Simulation summary

Formula; Case; Method; Remark; Energy of the initial state relative to the neutral dangling bond alone and HF in the gas [eV]
a Si dangling bond (backed by three O) near the interface of nitrided SiO2 on Si0.75Ge0.25(110) strained to Si; 6.1 Å into the amorphous SiO2 from interface 1, total charge 0, reaction: Si• + HF → Si-F + H; RPBE; "one path at one site in one model; the released atom ends up bonded, not free; the reactants have a lower arrangement; not checked against measurements"; 0.01